Formula  System  Functional  Remark  ¹¹⁵In isotropic hyperfine coupling constant [MHz]  Principal ¹¹⁵In hyperfine coupling constant of least magnitude [MHz]  A_mid(¹¹⁵In) (hyperfine principal value of intermediate magnitude) [MHz]  Largest-magnitude principal value of the ¹¹⁵In hyperfine tensor [MHz]
reduced-density amorphous InGaZnO₄ (ρ = 4.75 g cm⁻³)  In atom (neighbours O at 2.14, 2.14, 2.15, 2.19, 2.23 and 2.48 Å; nearest metal Ga at 3.09 Å; 3.83 Å from the defect) at an O vacancy holding one H (charge 0; as H on metal; the missing O was bonded to 2 Ga and 1 Zn; nearest metals Zn at 1.7 Å, Ga at 1.7 Å, Ga at 2.7 Å, Ga at 3.6 Å and In at 3.8 Å)  DFT-r2SCAN  not checked against measurements; a learned potential made the glass; it may ionize in a larger cell; this method's Ga and In couplings were 30 to 70% too small in two measured radicals; the isotropic part lacks core polarization; this form is never the stable one in HSE06  175  172  172  180